Simulation summary

DFT (PBEsol) predicts that trigonal Zn2SSe (#156) (+2.25% biaxial strain in the (0001) plane) has a hole effective mass (harmonic mean over directions) of 0.319 m0, a strain energy per atom of 8.224 meV atom⁻¹ and a mean in-plane stress (negative in compression) of 2.996 GPa. DFT (PBEsol) predicts that hexagonal Mo2SSe3 (#187) has a hole effective mass (harmonic mean over directions) of 1.045 m0. DFT (PBEsol) gives tetragonal ScTaO4 (scandium tantalate) (#109) a hole effective mass (harmonic mean over directions) of 2.221 m0. DFT (PBEsol) predicts that rhombohedral In3GaO6 (#155) (+0.75% biaxial strain in the (10-10) plane) (remark: doubtful) has a hole effective mass (harmonic mean over directions) of 1.600 m0. DFT (r2SCAN) gives a sheet of YSnSbS4 (on the lattice of ScSnSbS4) a hole effective mass (harmonic mean over directions) of 0.351 m0. DFT (r2SCAN) gives SrCaHfZrO6 (F-43m) (at 12 GPa) (remark: doubtful) a hole effective mass (harmonic mean over directions) of 1.217 m0. DFT (PBEsol) gives orthorhombic La2Ti2O7 (lanthanum dititanate) (#36) (+2.4% shear strain between [010] and [100]) (remark: doubtful) a hole effective mass (harmonic mean over directions) of 3.486 m0. DFT (PBEsol) gives rhombohedral InGaAl2O6 (#146) (+3% uniaxial strain along [11-20], other dimensions held) (remark: doubtful) a hole effective mass (harmonic mean over directions) of 1.661 m0. PBE+rVV10L gives rhombohedral IrVO3 (#161) (remark: not the ground state; doubtful: the gap is so narrow that the bands may be inverted) a hole effective mass (harmonic mean over directions) of 3.740 m0. PBE+D3(BJ) gives monoclinic AuBiCl4 (#12) (remark: doubtful) a hole effective mass (harmonic mean over directions) of 1.785 m0. DFT (PBE) predicts that monoclinic HfSn3O8 (#12) (+2.4% biaxial strain in the (001) plane, other dimensions held) has a hole effective mass (harmonic mean over directions) of 1.730 m0. rVV10 predicts that rhombohedral KO3Br (#160) (+4.5% shear strain between [0001] and [11-20]) has a hole effective mass (harmonic mean over directions) of 1.410 m0. DFT-LDA gives trigonal Mo2STe3 (#156) (-1% biaxial strain in the (0001) plane) a hole effective mass (harmonic mean over directions) of 1.290 m0. rev-vdW-DF2 predicts that tetragonal ZnSn3O4 (#99) (at 2 GPa) has a hole effective mass (harmonic mean over directions) of 0.991 m0. GLLB-SC gives monoclinic ZnN4H8Br2 (#12) (+2% biaxial strain in the (001) plane) (remark: doubtful) a hole effective mass (harmonic mean over directions) of 1.570 m0. DFT (r2SCAN) gives cubic K2NaAsCl6 (#225) (at 2 GPa) a hole effective mass (harmonic mean over directions) of 2.153 m0. DFT (PBEsol) gives tetragonal Cd4Mg3ZnTe8 (#119) a hole effective mass (harmonic mean over directions) of 0.237 m0. DFT (r2SCAN) predicts that rhombohedral MgPbSe2 (#160) (remark: doubtful) has a hole effective mass (harmonic mean over directions) of 0.600 m0. PBE+U gives orthorhombic SrPbSn2O6 (#25) (remark: doubtful) a hole effective mass (harmonic mean over directions) of 1.701 m0. r2SCAN+rVV10 gives orthorhombic Ag2GaAlS4 (#39) (remark: doubtful) a hole effective mass (harmonic mean over directions) of 1.056 m0. DFT-LDA predicts that trigonal W4S3Se5 (#156) (+2% biaxial strain in the (0001) plane) (remark: doubtful: the gap is so narrow that the bands may be inverted) has a hole effective mass (harmonic mean over directions) of 0.699 m0. DFT (r2SCAN) predicts that HfGe2Si3N8 (C2) (remark: doubtful) has a hole effective mass (harmonic mean over directions) of 1.582 m0. LDA (VWN) gives a two-dimensional structure of Pb2SSe (+2% biaxial strain in its plane) (remark: doubtful) a hole effective mass (harmonic mean over directions) of 0.212 m0. GFN1-xTB (tight binding) gives monoclinic ZrTi3O8 (#10) (-3% biaxial strain in the (100) plane) a hole effective mass (harmonic mean over directions) of 1.066 m0, a strain energy per atom of 13.13 meV atom⁻¹ and a mean in-plane stress (negative in compression) of -7.118 GPa.